Crystal	System	Theory	Average DOS within approximately ±0.2 eV of the Fermi level [states/eV per atom]
Sr2Pt3Zn6	(10-10) film, ≈13-Å-thick layer with the outermost Pt substituted by Pd, indices in the ordered crystal's lattice basis	DFT-PBEsol	0.427